Calculated properties

PET-MAD-S 1.6 (machine-learned potential) predicts that TaN (space group P-62m) has an energy relative to the WC-type phase of 44.56 meV atom⁻¹.
WC gives WC (space group Fm-3m) (remark: doubtful: it includes the strain energy of another functional's geometry) an energy relative to the WC-type phase of 451.3 meV atom⁻¹.
MACE-MPA-0 (machine-learned potential) gives TiN (space group F-43m) an energy relative to the WC-type phase of 36.95 meV atom⁻¹.